According to r2SCAN+rVV10, a lone Sn adatom at a square-microfaceted A step on Ir(111) has a nearest-neighbor Ir distance at the step foot of 2.76 angstrom, a Bader charge at the step's foot of 0.68 e and a magnitude of the Hirshfeld-partitioned spin moment at the step foot of 0.00 Bohr magnetons.